| Compound | Symmetry | Case | Method | Remark | Result |
|---|---|---|---|---|---|
| InGeP | P63mc | - | r²SCAN+D3(BJ) | - | density of states within about 0.2 eV of the Fermi level 0.380 states/eV per atom |
| Na3PTe4 | Pmn21 | - | PBEsol | - | volume 32.3 Å³ per atom |
| AlCr2LuO6 | R3 | constrained to the ScCr2AlO6 lattice | TASK | - | largest spin moment on one atom 3.047 μB |
| CoPtNi3Al5 | I4mm | - | r2SCAN | - | density 7.696 g/cm³; mean distance to the nearest neighbour 2.469 Å; lattice constant a 4.028 Å; lattice constant c 30.05 Å |
| TiRuRhAl | F-43m | - | LDA | - | volume 13.4 Å³ per atom |
| SnCdPb2Te4 | R-3m | - | SevenNet-l3i5 (machine-learned potential) | - | formation energy -0.36 eV per atom |
| Pt2SiSn | Fdd2 | - | PBEsol | - | elastic Debye temperature 220.6 K |
| HfPd4Sn3 | R-3m | - | LDA | - | calculated band gap 0.00 eV |
| Hg8Ge | I4/mmm | - | HSE06 | - | volume 24.6 Å³ per atom |
| AgAu3O4 | P-1 | P-1 order with 46% unlike pairs | SOGGA | - | density of states within about 0.4 eV of the Fermi level 0.270 states/eV per atom |
| Sb2SeS2 | - | sheet, +3% biaxial strain in its plane | LAK | - | calculated band gap 1.32 eV |
| HgInLaS3 | Cmcm | [100] axis strained uniaxially by -1% | r2SCAN | - | volume 28.2 Å³ per atom |
| RbIrS2 | P-3m1 | - | r2SCAN | - | formation energy -0.84 eV per atom |
| CuCr5Se8 | F-43m | +1.2% biaxial strain in the (001) plane | r2SCAN | - | volume 20.7 Å³ per atom |
| Sn2NiZr6 | P-62m | constrained to the Zr6NiGa2 lattice | PBEsol | - | calculated band gap 0.00 eV |
| Al6GaP4As3 | R3m | +1.6% biaxial strain in the (0001) plane, other dimensions held | PBEsol | - | hole mass (harmonic mean over directions) 0.276 m_e; energy relative to the unstrained cell 6.446 meV/atom; mean in-plane stress, positive in tension 2.958 GPa |
| SrBaNa2B2O6 | C2/m | C2/m site ordering, fraction of unlike pairs = 60% | PBE0-1/3 | doubtful: it includes the strain energy of another functional's geometry | energy relative to the Cm order -2.192 meV/atom |
| RuNb7 | Im-3m | [001] axis strained uniaxially by +1.5% | r2SCAN | - | density 8.990 g/cm³; mean distance to the nearest neighbour 2.825 Å; shortest distance from Ru to its first shell of neighbours 2.825 Å; longest distance from Ru to its first shell of neighbours 2.825 Å; mean transverse strain -0.473 % |
| IrCaNaH6 | P4/nmm | - | RPA@r²SCAN | - | formation energy -0.55 eV per atom |
| Co2GdGe2 | I4/mmm | - | PET-OMat-S (machine-learned potential) | - | formation energy -0.60 eV per atom |
| Nb10Pb7 | P-31m | -0.8% biaxial strain in the (0001) plane | HISS | - | density of states within about 0.4 eV of the Fermi level 0.442 states/eV per atom; energy relative to the unstrained cell 1.996 meV/atom; mean in-plane stress, positive in tension -1.983 GPa |
| Al2CuNi | P4/mmm | (001) in-plane biaxial strain of -1% | r2SCAN | - | calculated band gap 0.00 eV |
| AlAsO4 (aluminum arsenate) | C2221 | (001) in-plane biaxial strain of -1% | SevenNet-l3i5 (machine-learned potential) | - | energy relative to the unstrained cell 0.437 meV/atom; mean in-plane stress, positive in tension -0.434 GPa |
| Sn2Ga3PdCd3 | P-62m | - | PET-MAD-S 1.6 (machine-learned potential) | - | formation energy -0.04 eV per atom |